Computed values

* beta′-MoO3: r2SCAN density 4.46 g/cm³, energy above competing phases -33 meV/atom, cohesive energy 5.61 eV/atom; vs experiment: MoO3 (Pnma): density = 4.7 g/cm³ (given as relative density); MoO3 (orthorhombic, Pnma): cohesive energy = 2136 kJ/mol (atomization energy at 0 K)
* SiS2 [P2_1/c, No. 14]: optB86b-vdW density 2.24 g/cm³, energy above competing phases -420 meV/atom; vs experiment: SiS2 (orthorhombic, Ibam): density = 2.04 g/cm³
* BaCaDy4O8 [Pmc2_1, No. 26]: PBE0 density 7.68 g/cm³, energy above competing phases 44 meV/atom
* V12Ge3Sb [Pmmm, No. 47]: PBEsol density 7.37 g/cm³, energy above competing phases 8 meV/atom, states at Fermi level 1.39 per eV per atom